DFT results

- YCuOSe (space group P4/nmm): evGW0@r²SCAN calculated VBM–CBM gap 2.19 eV; vs experiment: optical gap = 2.58 eV (polycrystal, bulk sample)
- Mo2GaC MAX phase (space group P6_3/mmc), fluorine dopant on a carbon site, 1-in-8 replacement: HSE06 electronic DOS in a window of about ±0.4 eV centered on the Fermi energy 0.395 states/eV per atom
- stannite copper cadmium germanium selenide (space group I-42m), gallium dopant on a germanium site, 1-in-4 replacement: HSE06 (remark: doubtful: it includes the strain energy of another functional's geometry) substitution energy -0.31 eV
- Mg3La3PdIn2 (space group P-62m), (10-10) surface, 6.6 Å film: PBEsol surface formation energy 1.07 J/m2
- NbMoGe4 (space group C2/m), Cr substituting for Mo, 1 in 6: PBEsol substitution energy 0.84 eV
- Al1 As3 Ga1 In1 (space group P3m1), neutral arsenic vacancy defect (next to 3 Al and 1 In), vs. pure elements, 24 atoms/cell: HSE06 (remark: doubtful: it includes the strain energy of another functional's geometry) formation energy 3.90 eV
- A15 chromium, substitutional magnesium dopant (12-fold site), 3.12% Mg doping: PBEsol electronic DOS in a window of about ±0.4 eV centered on the Fermi energy 0.902 states/eV per atom
- PtNi3Si5 (space group P3m1), Pd substituting for Ni (next to 1 Pt and 7 Si), 1 in 12: HSE06 substitution energy 0.24 eV
- calcium iridate (space group Cmcm), (110) slab, 9.0 Å thin film: r2SCAN (remark: doubtful) largest local magnetic moment (spin contribution) 0.504 μB
- Ga2 In3 Te5 (space group C2/m): MACE-MPA-0 (machine-learned potential) lowest zone-center optical phonon frequency (negative if imaginary) 32.21 cm^-1
- scandium(III) telluride (space group C2/m), (010) slab, 12.2 Å thin film: HSE06 surface formation energy 0.32 J/m2
- pyrochlore lutetium pyrogermanate (space group Fd-3m): HSE06+BSE R(589 nm) 12.12 %, n(589 nm) 2.068
- Hf2Zr2MoC5 (space group R3m), neutral C vacancy (site 4 of 5), 30-atom cell: PBEsol electronic DOS in a window of about ±0.4 eV centered on the Fermi energy 0.249 states/eV per atom
- B2 IrAl (space group Pm-3m), germanium dopant on an iridium site, 1-in-16 replacement: r2SCAN unit cell dimension a 3.004 Å, average of the 8 shortest interatomic distances from the doping site 2.633 Å, change in average atomic volume 1.081 %
- Al1 C2 Ta3 (space group P6_3/mmc): SOGGA11 electronic DOS in a window of about ±0.4 eV centered on the Fermi energy 0.191 states/eV per atom
- 4H-lead(II) iodide, two-dimensional structure, 3-layer: PBEsol+D3 EA 3.75 eV
- Co4 Ir1 Ru1 (space group Amm2), (010) slab, 7.8 Å thin film: PBEsol average nearest-neighbour interatomic distance 2.403 Å, separation of the film's two opposite outermost atomic planes 6.454 Å, smallest interatomic separation 2.324 Å
- As2 Bi1 La4 Te1 (space group P2/m), neutral arsenic vacancy defect (site 1 of 2), vs. pure elements, 32 atoms/cell: r2SCAN formation energy 4.57 eV
- Ag5 Pt7 (space group C2/m), (001) slab, 6.9 Å thin film: PBEsol work function φ 5.55 eV
- LaPtSbO6 (space group P312), (11-20) surface, 5.3 Å film: PBEsol surface formation energy 1.33 J/m2
- Ca2 Na3 O6 Ta1 (space group Fddd): HSE06 enthalpy of formation -2.59 eV/atom
- Ni4 O5 Zn1 (space group Immm): HSE06 (remark: not the ground state) magnetization M 0.80 μ_B/atom
- Ga7 In1 P1 Sb7 (space group Cm), neutral native antimony interstitial, 32-site supercell: r2SCAN maximum atomic displacement in the host lattice 1.860 Å
- Co4 Ni3 Pt3 (space group Cmmm): HSE06 magnetization M 1.20 μ_B/atom
- BaCo2Ge2 (space group I4/mmm), (100) surface, 4.0 Å film: HSE06 (remark: doubtful) magnetization M 0.41 μ_B/atom
- Ge5 Si7 (space group Pm), carbon dopant on a germanium site (site 1 of 5), 1-in-10 replacement: HSE06 calculated maximum gap around the Fermi energy 0.750 eV, calculated electronic gap between occupied and empty levels 0.750 eV
- Co4 Cu1 (space group P-6m2), gold dopant on a copper site, 25% Au doping: r2SCAN unit cell dimension a 2.515 Å, c 20.57 Å, average of the 12 shortest interatomic distances from the doping site 2.667 Å, change in average atomic volume 3.912 %
- InGa6AlSb8 (space group P1): HSE06 calculated maximum gap around the Fermi energy 0.669 eV, calculated electronic gap between occupied and empty levels 0.669 eV
- Ba4SbBiO (space group I4mm), (100) surface, 5.2 Å film: PBEsol surface formation energy 0.43 J/m2
- Mn2 O5 Sr2 (space group Pbam): PBEsol+DMFT (remark: not the ground state) largest persistent d-electron local moment in the paramagnet 3.846 μB, highest instantaneous on-site magnetic moment of the d electrons 3.944 μB
- As1 Cd1 Cs2 H1 (space group P2_1/m), (100) slab, 14.5 Å thin film: HSE06 EA 0.79 eV
- ZrMoTiSe3Te3 (space group Cm): rev-vdW-DF2 enthalpy of formation -0.73 eV/atom